Calculations on La2RuCuC (space group P4/mmm) with r2SCAN yield a first-neighbor distance r(Ru–C) of 1.94 Å, a first-neighbor distance r(La–C) of 2.65 Å and a first-neighbor distance r(La–Cu) of 3.28 Å.
With r2SCAN, we obtain for Pd₅SbTe (space group P4/mmm, No. 123) a theoretical bandgap energy of 0.00 eV.
With r2SCAN, we obtain for Ba₄Sr₅Ca₃ (space group P1̄, No. 2) a plasma frequency of 0.78 eV, a Fermi-surface rms average of vF of 1.76 ×10⁵ m/s, a ρ0λ product of 165 ×10⁻¹⁶ Ω m², a lowest free-carrier plasma energy of 0.70 eV, a ħω_p (max) of 0.85 eV and an electrical resistivity times electron mean free path (ρ·λ) for transport along the best axis of 146 ×10⁻¹⁶ Ω m².
Calculations on RbCuZnS₂ (space group Cmme, No. 67) with r2SCAN yield a V/N of 23.2 Å³/atom.
With r2SCAN+rVV10, we obtain for Y2Ag2Te3Se (space group Cm) a first-order pressure coefficient of the electronic gap of -18.7 meV/GPa, a theoretical hydrostatic deformation potential of the gap (dE_g/dlnV) of 0.94 eV, a theoretical volume deformation potential of the minimum direct band gap of 0.94 eV and a bulk modulus of elasticity of 50.5 GPa.
Calculations on PdAgAuAl (space group P4mm) with r2SCAN yield a DOS at the Fermi level of 0.28 per eV per atom.
With r2SCAN, we obtain for BiMgSc2O6 (space group R3) a total magnetic moment per atom of 0.00 μB/atom.
With r2SCAN, we obtain for CaRhZnGe₂ (space group I4̄m2, No. 119) an interband imaginary permittivity ε″ at 0.5 eV of 58, an interband imaginary permittivity ε″ at 0.75 eV of 38, an interband imaginary permittivity ε″ at 1 eV of 28, an interband imaginary permittivity ε″ at 1.25 eV of 13, an interband imaginary permittivity ε″ at 1.5 eV of 11 and an interband imaginary permittivity ε″ at 2 eV of 8.6.
With r2SCAN, we obtain for CrRh₂Ir (space group Amm2, No. 38) a heat of formation of -0.16 eV per atom.
Calculations on Sc3HfAl4 (space group Pmma) with r2SCAN yield an occupation n_3d per Sc atom of 1.9, an occupied Sc 3d band center relative to the Fermi level of -1.76 eV, an occupation n_5d per Hf atom of 3.3, an occupied Hf 5d band center relative to the Fermi level of -1.96 eV, an occupation n_3p per Al atom of 2.4 and an occupied Al 3p band center relative to the Fermi level of -2.78 eV.
With r2SCAN+rVV10 shifted to the HSE06 gap, we obtain for C17H9F4N (space group P-1) a threshold energy for direct absorption of 1 per micrometer of 3.82 eV, a theoretical E_onset − Eg of 0.16 eV, a threshold energy for direct absorption of 10 per micrometer of 3.86 eV, a direct contribution to the absorption coefficient at 589 nm of 0.00 per μm and a maximum theoretical PV efficiency for a 0.5-micrometer-thick absorber (direct absorption only) of 0.3 %.
Calculations on Ca2NiRhSi2 (space group P-4m2) with r2SCAN yield an optical reflectivity R at 450 nm of 37 %, an optical reflectivity R at 550 nm of 50 %, an optical reflectivity R at 633 nm of 52 % and an optical reflectivity R at 650 nm of 51 %.